First-principles data

crystal & symmetry & case & method & remark & change in total supercell magnetisation on introducing a vacancy [Bohr magnetons] \\
\hline
Sr$_{3}$LaSbTe$_{3}$ & P4/mmm & neutral missing tellurium atom (VTe) & r2SCAN+rVV10 & - & 1.01 \\
In2Ti6N7 & P-3m1 & neutral In vacancy & r2SCAN & - & 0.00 \\
CuZn19SnGe19N40 & P1 & neutral N vacancy & r2SCAN & - & -1.22 \\
AgTaS3 & Cmcm & neutral Ag vacancy & r2SCAN+rVV10 & - & 0.00 \\
YMnBi$_{2}$ & P6$_{3}$/mmc & neutral missing manganese atom (VMn) & r2SCAN & - & -4.36 \\
Ca$_{2}$ThBrF$_{5}$ & R$\bar{3}$m & neutral missing thorium atom (VTh) & r2SCAN+rVV10 & - & 0.00 \\
Co$_{5}$Ni$_{4}$ & I4/mmm & neutral missing nickel atom (VNi) & r2SCAN & - & -0.31 \\
Nd$_{8}$Al$_{3}$N$_{6}$ & P$\bar{3}$m1 & neutral missing aluminum atom (VAl) & r2SCAN & 4f moments left out & 0.00 \\
MgAl$_{8}$V$_{3}$O$_{16}$ & P1 & neutral missing vanadium atom (Va$_{V}$) & r2SCAN+U & - & 1 \\
Zn24S23 & Cm & neutral Zn vacancy & r2SCAN & - & 0.00 \\
Ti22Ta2O49 & Pm & neutral O vacancy & r2SCAN+U & - & 0.00 \\
CuAl2Se4 & I-42m & neutral Se vacancy & r2SCAN & - & 0.00 \\
Lu$_{15}$Co$_{16}$Ni$_{17}$ & F$\bar{4}$3m & neutral missing nickel atom (VNi) & r2SCAN & - & -0.41 \\
BaSr3Ga2Nb2O12 & Ibam & neutral O vacancy & r2SCAN & - & 0.00 \\
NaSr$_{4}$SnSe$_{4}$ & I$\bar{4}$ & neutral missing selenium atom (VSe) & r2SCAN & - & 0.00 \\
Ag4PbMg2SnS8 & P-4 & neutral Ag vacancy & r2SCAN+rVV10 & - & 0.00 \\